First-principles data

| crystal | symmetry | functional | remark | result | measured |
|---|---|---|---|---|---|
| In2 O4 Sr1 | Fd-3m | r2SCAN meta-GGA | - | aa component of the lattice thermal conductivity tensor at 300 K (BTE with r2SCAN force constants) 9.71 W/mK; κph(300 K) parallel to b from the Peierls–Boltzmann equation at the r²SCAN level 9.71 W/mK; κL,c(300 K) from DFT (r2SCAN) + phonon BTE 9.71 W/mK; phonon mean free path at 50% cumulative lattice thermal conductivity at 300 K (BTE, r2SCAN) 83.7 nm; isotope-pure κph at T = 300 K, averaged over directions (BTE, r2SCAN) 9.73 W/mK; r2SCAN BTE 4ph share of heat-carrying phonon scattering at T = 300 K 3.4 % | - |
| Cd1 Mg2 Se4 Zn1 | I-42m | r²SCAN+rVV10 | - | aa component of the lattice thermal conductivity tensor at 300 K (BTE with r2SCAN force constants) 7.61 W/mK; κph(300 K) parallel to b from the Peierls–Boltzmann equation at the r²SCAN level 7.61 W/mK; κL,c(300 K) from DFT (r2SCAN) + phonon BTE 6.27 W/mK; phonon mean free path at 50% cumulative lattice thermal conductivity at 300 K (BTE, r2SCAN) 115.4 nm; isotope-pure κph at T = 300 K, averaged over directions (BTE, r2SCAN) 7.42 W/mK; r2SCAN BTE 4ph share of heat-carrying phonon scattering at T = 300 K 17.0 % | - |
| Se1 Te1 Zn2 | I-42d | r2SCAN meta-GGA | - | aa component of the lattice thermal conductivity tensor at 300 K (BTE with r2SCAN force constants) 11.14 W/mK; κph(300 K) parallel to b from the Peierls–Boltzmann equation at the r²SCAN level 11.14 W/mK; κL,c(300 K) from DFT (r2SCAN) + phonon BTE 11.01 W/mK; phonon mean free path at 50% cumulative lattice thermal conductivity at 300 K (BTE, r2SCAN) 110.8 nm; isotope-pure κph at T = 300 K, averaged over directions (BTE, r2SCAN) 11.55 W/mK; r2SCAN BTE 4ph share of heat-carrying phonon scattering at T = 300 K 14.6 % | - |
| Ba2 Mg2 Sb3 | C2/m | r²SCAN+rVV10 | - | aa component of the lattice thermal conductivity tensor at 300 K (BTE with r2SCAN force constants) 2.15 W/mK; κph(300 K) parallel to b from the Peierls–Boltzmann equation at the r²SCAN level 2.90 W/mK; κL,c(300 K) from DFT (r2SCAN) + phonon BTE 2.29 W/mK; phonon mean free path at 50% cumulative lattice thermal conductivity at 300 K (BTE, r2SCAN) 27.9 nm; isotope-pure κph at T = 300 K, averaged over directions (BTE, r2SCAN) 2.42 W/mK; r2SCAN BTE 4ph share of heat-carrying phonon scattering at T = 300 K 9.0 % | - |
| cubic GaAs | - | r2SCAN meta-GGA | - | aa component of the lattice thermal conductivity tensor at 300 K (BTE with r2SCAN force constants) 44.31 W/mK; κph(300 K) parallel to b from the Peierls–Boltzmann equation at the r²SCAN level 44.31 W/mK; κL,c(300 K) from DFT (r2SCAN) + phonon BTE 44.31 W/mK; phonon mean free path at 50% cumulative lattice thermal conductivity at 300 K (BTE, r2SCAN) 180.4 nm; isotope-pure κph at T = 300 K, averaged over directions (BTE, r2SCAN) 45.36 W/mK; r2SCAN BTE 4ph share of heat-carrying phonon scattering at T = 300 K 10.3 % | thermal conductivity = 0.46 W/(cm K) (300 K), thermal conductivity = 46 W/(m K) (typical value) |
| Al2 Te4 Zn1 | I-4 | r2SCAN meta-GGA | - | aa component of the lattice thermal conductivity tensor at 300 K (BTE with r2SCAN force constants) 6.00 W/mK; κph(300 K) parallel to b from the Peierls–Boltzmann equation at the r²SCAN level 6.00 W/mK; κL,c(300 K) from DFT (r2SCAN) + phonon BTE 6.58 W/mK; phonon mean free path at 50% cumulative lattice thermal conductivity at 300 K (BTE, r2SCAN) 99.6 nm; isotope-pure κph at T = 300 K, averaged over directions (BTE, r2SCAN) 6.39 W/mK; r2SCAN BTE 4ph share of heat-carrying phonon scattering at T = 300 K 8.0 % | - |
| MgSnSb2 | I-42d | r²SCAN+rVV10 | - | aa component of the lattice thermal conductivity tensor at 300 K (BTE with r2SCAN force constants) 7.88 W/mK; κph(300 K) parallel to b from the Peierls–Boltzmann equation at the r²SCAN level 7.88 W/mK; κL,c(300 K) from DFT (r2SCAN) + phonon BTE 8.02 W/mK; phonon mean free path at 50% cumulative lattice thermal conductivity at 300 K (BTE, r2SCAN) 311.9 nm; isotope-pure κph at T = 300 K, averaged over directions (BTE, r2SCAN) 8.04 W/mK; r2SCAN BTE 4ph share of heat-carrying phonon scattering at T = 300 K 18.9 % | - |
| Cu2 S3 Si1 | Cmc2_1 | r²SCAN+rVV10 | - | aa component of the lattice thermal conductivity tensor at 300 K (BTE with r2SCAN force constants) 6.19 W/mK; κph(300 K) parallel to b from the Peierls–Boltzmann equation at the r²SCAN level 6.15 W/mK; κL,c(300 K) from DFT (r2SCAN) + phonon BTE 6.97 W/mK; phonon mean free path at 50% cumulative lattice thermal conductivity at 300 K (BTE, r2SCAN) 190.7 nm; isotope-pure κph at T = 300 K, averaged over directions (BTE, r2SCAN) 6.47 W/mK; r2SCAN BTE 4ph share of heat-carrying phonon scattering at T = 300 K 15.0 % | thermal conductivity = 2.3 W/(m K) (high-temperature allotrope, polycrystal, 298 K) |
| Na2 Se2 | P6_3/mmc | r2SCAN meta-GGA | - | aa component of the lattice thermal conductivity tensor at 300 K (BTE with r2SCAN force constants) 1.38 W/mK; κph(300 K) parallel to b from the Peierls–Boltzmann equation at the r²SCAN level 1.38 W/mK; κL,c(300 K) from DFT (r2SCAN) + phonon BTE 0.96 W/mK; phonon mean free path at 50% cumulative lattice thermal conductivity at 300 K (BTE, r2SCAN) 8.2 nm; isotope-pure κph at T = 300 K, averaged over directions (BTE, r2SCAN) 1.25 W/mK; r2SCAN BTE 4ph share of heat-carrying phonon scattering at T = 300 K 13.8 % | - |
| Ge1 O8 Pb3 | Immm | r2SCAN meta-GGA | without scattering by electrons | aa component of the lattice thermal conductivity tensor at 300 K (BTE with r2SCAN force constants) 7.04 W/mK; κph(300 K) parallel to b from the Peierls–Boltzmann equation at the r²SCAN level 5.34 W/mK; κL,c(300 K) from DFT (r2SCAN) + phonon BTE 6.09 W/mK; isotope-pure κph at T = 300 K, averaged over directions (BTE, r2SCAN) 6.17 W/mK; lattice thermal conductivity along the most conductive direction at 300 K (BTE, r2SCAN) 7.04 W/mK | - |
| Al1 Cu2 In1 Se4 | I-4 | r²SCAN+rVV10 | - | aa component of the lattice thermal conductivity tensor at 300 K (BTE with r2SCAN force constants) 5.45 W/mK; κph(300 K) parallel to b from the Peierls–Boltzmann equation at the r²SCAN level 5.45 W/mK; κL,c(300 K) from DFT (r2SCAN) + phonon BTE 5.53 W/mK; phonon mean free path at 50% cumulative lattice thermal conductivity at 300 K (BTE, r2SCAN) 183.4 nm; isotope-pure κph at T = 300 K, averaged over directions (BTE, r2SCAN) 5.51 W/mK; r2SCAN BTE 4ph share of heat-carrying phonon scattering at T = 300 K 16.0 % | - |
| Cd3 Mg2 Se5 | I-4m2 | r2SCAN meta-GGA | - | aa component of the lattice thermal conductivity tensor at 300 K (BTE with r2SCAN force constants) 6.06 W/mK; κph(300 K) parallel to b from the Peierls–Boltzmann equation at the r²SCAN level 6.06 W/mK; κL,c(300 K) from DFT (r2SCAN) + phonon BTE 4.31 W/mK; phonon mean free path at 50% cumulative lattice thermal conductivity at 300 K (BTE, r2SCAN) 84.0 nm; isotope-pure κph at T = 300 K, averaged over directions (BTE, r2SCAN) 5.61 W/mK; r2SCAN BTE 4ph share of heat-carrying phonon scattering at T = 300 K 21.0 % | - |
| 3R delafossite YCuO2 | - | r2SCAN meta-GGA | - | aa component of the lattice thermal conductivity tensor at 300 K (BTE with r2SCAN force constants) 18.17 W/mK; κph(300 K) parallel to b from the Peierls–Boltzmann equation at the r²SCAN level 18.17 W/mK; κL,c(300 K) from DFT (r2SCAN) + phonon BTE 25.25 W/mK; phonon mean free path at 50% cumulative lattice thermal conductivity at 300 K (BTE, r2SCAN) 133.4 nm; isotope-pure κph at T = 300 K, averaged over directions (BTE, r2SCAN) 20.88 W/mK; r2SCAN BTE 4ph share of heat-carrying phonon scattering at T = 300 K 14.3 % | - |
| SrP2 | P21/c | r2SCAN meta-GGA | - | aa component of the lattice thermal conductivity tensor at 300 K (BTE with r2SCAN force constants) 1.60 W/mK; κph(300 K) parallel to b from the Peierls–Boltzmann equation at the r²SCAN level 1.26 W/mK; κL,c(300 K) from DFT (r2SCAN) + phonon BTE 1.42 W/mK; phonon mean free path at 50% cumulative lattice thermal conductivity at 300 K (BTE, r2SCAN) 25.6 nm; isotope-pure κph at T = 300 K, averaged over directions (BTE, r2SCAN) 1.43 W/mK; r2SCAN BTE 4ph share of heat-carrying phonon scattering at T = 300 K 5.1 % | - |
| Ca1 La2 O12 Sr2 Ti3 | P1 | r2SCAN meta-GGA | - | aa component of the lattice thermal conductivity tensor at 300 K (BTE with r2SCAN force constants) 1.38 W/mK; κph(300 K) parallel to b from the Peierls–Boltzmann equation at the r²SCAN level 1.45 W/mK; κL,c(300 K) from DFT (r2SCAN) + phonon BTE 1.48 W/mK; phonon mean free path at 50% cumulative lattice thermal conductivity at 300 K (BTE, r2SCAN) 7.7 nm; isotope-pure κph at T = 300 K, averaged over directions (BTE, r2SCAN) 1.44 W/mK; r2SCAN BTE 4ph share of heat-carrying phonon scattering at T = 300 K 15.9 % | - |
| chalcopyrite CdSnP2 | I-42d | r²SCAN+rVV10 | - | aa component of the lattice thermal conductivity tensor at 300 K (BTE with r2SCAN force constants) 16.82 W/mK; κph(300 K) parallel to b from the Peierls–Boltzmann equation at the r²SCAN level 16.82 W/mK; κL,c(300 K) from DFT (r2SCAN) + phonon BTE 16.98 W/mK; phonon mean free path at 50% cumulative lattice thermal conductivity at 300 K (BTE, r2SCAN) 329.3 nm; isotope-pure κph at T = 300 K, averaged over directions (BTE, r2SCAN) 17.64 W/mK; r2SCAN BTE 4ph share of heat-carrying phonon scattering at T = 300 K 18.1 % | thermal conductivity = 14 W/(m K) (chalcopyrite, 300 K) |